Calculated properties

orthorhombic ordered Ba0.25Sr0.75Te in Cmmm | PET-MAD-S 1.6 (machine-learned potential) | formation energy: -2.1 eV per atom